DFT results

## BaHfCuAs₃ [#63]
r2SCAN results
product of resistivity and electron mean free path along the least favourable axis: 209 ×10⁻¹⁶ Ω m²

## Sc₂MgPd₄Sn [#166]
r2SCAN results
product of resistivity and electron mean free path along the least favourable axis: 22.6 ×10⁻¹⁶ Ω m²

## Hf₂NiPd₃Al₂ [#156]
r2SCAN results
product of resistivity and electron mean free path along the least favourable axis: 21.2 ×10⁻¹⁶ Ω m²

## Pd₁₂Au₃Ga [#123]
r2SCAN results
product of resistivity and electron mean free path along the least favourable axis: 9.76 ×10⁻¹⁶ Ω m²
spin polarisation of the current: 4 %

## Mg₂CoSn₂ [#11]
r2SCAN results
product of resistivity and electron mean free path along the least favourable axis: 29.4 ×10⁻¹⁶ Ω m²

## Y₃PdAg₂In₃ [#189]
r2SCAN results
product of resistivity and electron mean free path along the least favourable axis: 35.2 ×10⁻¹⁶ Ω m²

## HfZr₂N [#71]
r2SCAN results
product of resistivity and electron mean free path along the least favourable axis: 29.2 ×10⁻¹⁶ Ω m²

## Au8In2Al [Immm]
r2SCAN results
product of resistivity and electron mean free path along the least favourable axis: 16.0 ×10⁻¹⁶ Ω m²

## Y₅HfRh₆ [#71]
r2SCAN results
product of resistivity and electron mean free path along the least favourable axis: 14.2 ×10⁻¹⁶ Ω m²

## HfZr2Zn2 [P4/mbm]
r2SCAN results
product of resistivity and electron mean free path along the least favourable axis: 20.4 ×10⁻¹⁶ Ω m²
spin polarisation of the current: 37 %

## La₆CO₂N₂ [#12]
r2SCAN results
product of resistivity and electron mean free path along the least favourable axis: 25.3 ×10⁻¹⁶ Ω m²
spin polarisation of the current: -3 %

## YMgCu₂Si₂ [#164]
r2SCAN results
product of resistivity and electron mean free path along the least favourable axis: 15.4 ×10⁻¹⁶ Ω m²

## HoNiGe [#62]
r2SCAN results
product of resistivity and electron mean free path along the least favourable axis: 22.2 ×10⁻¹⁶ Ω m²

## CaGe₂ (calcium digermanide) [#164]
r2SCAN results
product of resistivity and electron mean free path along the least favourable axis: 102 ×10⁻¹⁶ Ω m²

## AgAu [I41/amd]
r2SCAN results
product of resistivity and electron mean free path along the least favourable axis: 10.4 ×10⁻¹⁶ Ω m²

## Zr₂TiCu [#123]
r2SCAN results
product of resistivity and electron mean free path along the least favourable axis: 26.4 ×10⁻¹⁶ Ω m²